Computed values

Crystal	Symmetry	System	Functional	Remark	Result
BiIn3S6(010) slab	P21/m, no. 11	3.9 Å thick film	HISS+SOC	-	ionization potential 7.2 eV
BaCo2N2	I4/mcm, no. 140	-	r²SCAN	-	lattice constant a 6.024 Å; lattice constant c 9.023 Å; density 5.746 g/cm³; mean distance to the nearest neighbour 2.028 Å; shortest distance between two atoms 1.738 Å
Li2BeSiTe4	I-4, no. 82	B replacing Be (B_Be), 1/4 substitution	r²SCAN	-	lattice constant a 6.307 Å; lattice constant c 10.97 Å; mean distance from the doped site to its 4 nearest neighbours 2.297 Å; change in volume per atom -0.977 %
Nb2V3Fe	R-3m	Zn substituting for Fe, 1 in 4	r²SCAN	-	substitution energy 0.4 eV
ZrCoGe(100) slab	P4/nmm, no. 129	13.3 Å thick film	GGA-PBEsol	-	surface energy 2.2 J/m2
Cr3As	Pm-3n, no. 223	neutral C in an interstitial position (C_i), 32 atoms/cell	LDA	-	density of states within about 0.4 eV of the Fermi level 0.937 states/eV per atom
SrCaIn2Al2Te4Se4	P2, no. 3	-	M06-SX	doubtful: it includes the strain energy of another functional's geometry	energy of mixing from SrCaIn2Al2Te8 and SrCaIn2Al2Se8 in the P422 structure 22.65 meV/atom
Ag3AsS4(100) slab	I-42m, no. 121	14.1 Å thick film	LDA	-	theoretical band gap 0.8 eV
HfNiSi3	Cmmm, no. 65	-	GGA-PBEsol	without LO-TO splitting	highest zone-center phonon 524 cm-1
CdZn7S5Se3	P3m1	-	RS-DDH	-	theoretical widest gap near the Fermi level 2.561 eV; theoretical gap between filled and empty levels 2.561 eV
Ti4NiAg	P4/mmm, no. 123	-	PBEsol+DMFT	-	largest lasting moment of a d shell in the paramagnet 0.117 μB; largest instantaneous moment of a d shell 1.682 μB; mass enhancement of the quasiparticles 1.220
TaNbAs2	Pc, no. 7	-	HSE	-	volume 17 Å³/atom
InAl3P2As2(11-20) slab	R3m, no. 160	10.0 Å thick film	HSE	-	theoretical band gap 1.6 eV
NiCu7Zn4	P-1	neutral Cu vacancy (next to 6 Cu and 6 Zn), 24-atom cell, from the pure elements	AM05	doubtful: it includes the strain energy of another functional's geometry	formation energy 1.5 eV
TiTa5Al2C4	P3m1	Si substituting for Al (next to 6 Al and 6 Ta), 1 in 8	r²SCAN	-	substitution energy 0.5 eV
SrNi4P2	Cmmm	(100) surface, 9.7 Å film	WC	-	density of states within about 0.2 eV of the Fermi level 0.757 states/eV per atom